DFT results

Compound	Symmetry	Method	Result
orthorhombic SnSbO₄	Cmmm	r²SCAN	heat of formation -1.57 eV per atom
tetragonal intermetallic NiCu₂Al₄	I4/mmm	r²SCAN	mean Bader basin volume V_Bader of Ni 21.3 Å^3; mean Bader basin volume V_Bader of Cu 20.5 Å^3; mean Bader basin volume V_Bader of Al 8.6 Å^3